With r2SCAN, we obtain for Am2ZnBaO5 in No. 140 a calculated E_g of 0.12 eV.
Calculations on TlLiTeSe3 in No. 63 with r²SCAN+rVV10 yield a calculated E_g of 0.00 eV.
Calculations on In8Ag3Ca3 in No. 71 with r2SCAN yield a calculated E_g of 0.00 eV.
With HSE06, we obtain for Tb2SrSe4 in No. 62 (remark: 4f levels left out) a calculated E_g of 2.12 eV.